Formula, Case, Method, Remark, Result
reaction Ru(Me-amd)2(CO)2* → Ru(Me-amd)2(CO)* + CO* on Ru(0001) precovered with 23.9 B per nm², "1.59 nm² cell, Me-amd: N,N'-dimethylacetamidinate", rev-vdW-DF2, "this method missed its lab check on clean surfaces' barriers; the surface itself rearranges; the barrier may be too high, as the path starts above the reactants' lowest state; the search may have missed a lower arrangement of the layer", activation barrier from the adsorbed reactant 2.93 eV
CC(CF3)O(a) → CF3CO(a) + C(a) on the iridium (100) surface, -, rev-vdW-DF2, this method missed its lab check, activation barrier from the adsorbed reactant 0.87 eV
the reaction SiHCl2* → SiHCl* + Cl* on Rh(100), -, RPBE//rev-vdW-DF2, further bonds break past the saddle, activation barrier from the adsorbed reactant 0.03 eV
"HF_ads → F_ads + H_ads on RuAl(110), Al/Ru-terminated", -, RPBE//rev-vdW-DF2, -, activation barrier from the adsorbed reactant 0.32 eV; energy of the transition state relative to the gas-phase reactant 0.27 eV
*MoF5 → *MoF4 + *F on Mo(110) predosed with zinc to 14.3 atoms nm⁻², simulation cell of 1.12 nm² in the surface plane, RPBE//rev-vdW-DF2, "the barrier may be too high, as the path starts above the reactants' lowest state", "activation barrier from the adsorbed reactant 0.04 eV; energy of the transition state relative to the gas-phase reactant 0.06 eV; energy of the transition state less that on the clean surface, both relative to the gas 2.55 eV"